Calculated properties

Task: estimate the r2SCAN result for potassium barium molybdenum oxide (K2BaMo2O8) (R-3m, #166).
Answer: modulus of the barium nuclear quadrupole coupling e²Qq/h 122 MHz, highest NQR transition frequency for Ba 61.1 MHz, Vzz(Mo) 2.30 ×10²¹ V/m², quadrupole asymmetry parameter for molybdenum 0.00, modulus of the molybdenum nuclear quadrupole coupling e²Qq/h 1.22 MHz and highest NQR transition frequency for Mo 0.367 MHz

Task: estimate the r2SCAN result for barium palladium indium germanide (Ba2Pd4InGe3) (P-4m2, #115).
Answer: modulus of the indium nuclear quadrupole coupling e²Qq/h 32.8 MHz and highest NQR transition frequency for In 5.47 MHz

Task: estimate the r2SCAN+rVV10 result for Li2CuTaSe4 (P-42m).
Answer: modulus of the copper nuclear quadrupole coupling e²Qq/h 7.79 MHz, highest NQR transition frequency for Cu 3.90 MHz, Vzz(Ta) -9.21 ×10²¹ V/m², quadrupole asymmetry parameter for tantalum 0.00, modulus of the tantalum nuclear quadrupole coupling e²Qq/h 706 MHz and highest NQR transition frequency for Ta 151 MHz

Task: estimate the r2SCAN result for intermetallic VNi5Zn2 (I4/mmm, #139).
Answer: modulus of the zinc nuclear quadrupole coupling e²Qq/h 7.37 MHz and highest NQR transition frequency for Zn 2.21 MHz

Task: estimate the r2SCAN result for zirconium gallium silicide (Zr4GaSi) (P4/mcc, #124).
Answer: modulus of the gallium nuclear quadrupole coupling e²Qq/h 27.8 MHz, highest NQR transition frequency for Ga 13.9 MHz, Vzz(Si) 4.86 ×10²¹ V/m² and quadrupole asymmetry parameter for silicon 0.00

Q: What does r2SCAN give for intermetallic ScPd8Cu2 (C2/m, #12)?
A: The modulus of the copper nuclear quadrupole coupling e²Qq/h is 3.22 MHz and the highest NQR transition frequency for Cu is 1.72 MHz.

Q: What does r2SCAN+U give for Cr(BF4)2 (C2/c, #15)?
A: The modulus of the boron nuclear quadrupole coupling e²Qq/h is 0.734 MHz and the highest NQR transition frequency for B is 0.396 MHz.

Task: estimate the r2SCAN result for Ti3NiPt2Ga2Al (Amm2, #38).
Answer: modulus of the gallium nuclear quadrupole coupling e²Qq/h 18.2 MHz, highest NQR transition frequency for Ga 9.40 MHz, Vzz(Al) 1.29 ×10²¹ V/m², quadrupole asymmetry parameter for aluminum 0.37, modulus of the aluminum nuclear quadrupole coupling e²Qq/h 4.59 MHz and highest NQR transition frequency for Al 1.34 MHz

Q: What does r2SCAN+U give for barium neptunium zirconium oxide (Ba4NpZr3O12) (Im-3m, #229)?
A: The modulus of the zirconium nuclear quadrupole coupling e²Qq/h is 23.2 MHz and the highest NQR transition frequency for Zr is 6.95 MHz.

Q: What does r2SCAN+rVV10 give for C6H10Cl2N2 (C2/c, #15)?
A: The modulus of the chlorine nuclear quadrupole coupling e²Qq/h is 6.39 MHz and the highest NQR transition frequency for Cl is 3.29 MHz.

Q: What does r2SCAN+rVV10 give for CsK2OsBr8 (P2/m)?
A: The modulus of the potassium nuclear quadrupole coupling e²Qq/h is 1.73 MHz and the highest NQR transition frequency for K is 0.881 MHz.

Task: estimate the r2SCAN+rVV10 result for cesium lanthanum zinc telluride (CsLaZnTe3) (Cmcm, #63).
Answer: modulus of the lanthanum nuclear quadrupole coupling e²Qq/h 17.3 MHz, highest NQR transition frequency for La 3.70 MHz, Vzz(Zn) -3.46 ×10²¹ V/m², quadrupole asymmetry parameter for zinc 0.32, modulus of the zinc nuclear quadrupole coupling e²Qq/h 10.2 MHz and highest NQR transition frequency for Zn 3.00 MHz

Task: estimate the r2SCAN result for Ca2CoRh2Ir2B4 (Fmmm).
Answer: modulus of the cobalt nuclear quadrupole coupling e²Qq/h 29.7 MHz, highest NQR transition frequency for Co 6.17 MHz, Vzz(Rh) 9.59 ×10²¹ V/m², quadrupole asymmetry parameter for rhodium 0.29, Vzz(B) 0.78 ×10²¹ V/m² and quadrupole asymmetry parameter for boron 0.74

Q: What does r2SCAN give for intermetallic RhIr2Zn3Ga3 (P-62m, #189)?
A: The modulus of the gallium nuclear quadrupole coupling e²Qq/h is 35.1 MHz and the highest NQR transition frequency for Ga is 18.8 MHz.

Task: estimate the r2SCAN+rVV10 result for K4InBr4Cl (I4/m).
Answer: modulus of the indium nuclear quadrupole coupling e²Qq/h 36.2 MHz, highest NQR transition frequency for In 6.04 MHz, Vzz(Br) 2.77 ×10²¹ V/m², quadrupole asymmetry parameter for bromine 0.05, modulus of the bromine nuclear quadrupole coupling e²Qq/h 20.7 MHz and highest NQR transition frequency for Br 10.4 MHz

Q: What does r2SCAN give for intermetallic CoNiPt4 (P4/mmm, #123)?
A: The modulus of the nickel nuclear quadrupole coupling e²Qq/h is 15.9 MHz and the highest NQR transition frequency for Ni is 7.97 MHz.